First-principles data

Formula	Space group	Functional	Result
Ba2Ti6O13	C2/m	r2SCAN+U	electrons per atom (filled shells, Ba 5p) 5.9; band centre from the valence band top (filled shells, Ba 5p) -13.06 eV; electrons per atom (filled shells, Ti 3d) 2.0; band centre from the valence band top (filled shells, Ti 3d) -5.11 eV; electrons per atom (filled shells, O 2p) 5.0; band centre from the valence band top (filled shells, O 2p) -4.87 eV
AuYLaSi3	#69	DFT (r2SCAN)	electrons per atom (filled shells, Au 5d) 9.5; band centre from the Fermi level (filled shells, Au 5d) -6.10 eV; electrons per atom (filled shells, Si 3p) 3.0; band centre from the Fermi level (filled shells, Si 3p) -3.78 eV
FeMn2BaH8	#147	DFT (r2SCAN)	electrons per atom (filled shells, H 1s) 1.4; band centre from the valence band top (filled shells, H 1s) -3.92 eV
Sc3P2	#62	DFT (r2SCAN)	electrons per atom (filled shells, Sc 3d) 1.9; band centre from the Fermi level (filled shells, Sc 3d) -2.14 eV; electrons per atom (filled shells, P 3p) 4.1; band centre from the Fermi level (filled shells, P 3p) -3.44 eV
Cs3PaS8	I-42m	r2SCAN+rVV10	electrons per atom (filled shells, Cs 5p) 6.0; band centre from the valence band top (filled shells, Cs 5p) -8.00 eV; electrons per atom (filled shells, Pa 6d) 2.8; electrons per atom (filled shells, Pa 5f) 1.7; band centre from the valence band top (filled shells, Pa 5f) -1.51 eV; electrons per atom (filled shells, S 3p) 4.4
Ba6AsP2S	#14	r2SCAN+rVV10	electrons per atom (filled shells, P 3p) 4.9; band centre from the Fermi level (filled shells, P 3p) -1.87 eV; electrons per atom (filled shells, S 3p) 5.5; band centre from the Fermi level (filled shells, S 3p) -3.77 eV
WTa2Se2S4	#156	r2SCAN+rVV10	electrons per atom (filled shells, Ta 5d) 3.8; electrons per atom (filled shells, W 5d) 5.0; band centre from the Fermi level (filled shells, W 5d) -2.82 eV; electrons per atom (filled shells, Se 4p) 4.2; band centre from the Fermi level (filled shells, Se 4p) -3.34 eV; electrons per atom (filled shells, S 3p) 4.4
C49 titanium disilicide	-	DFT (r2SCAN)	electrons per atom (filled shells, Ti 3d) 3.2; band centre from the Fermi level (filled shells, Ti 3d) -2.54 eV; electrons per atom (filled shells, Si 3p) 2.8; band centre from the Fermi level (filled shells, Si 3p) -4.58 eV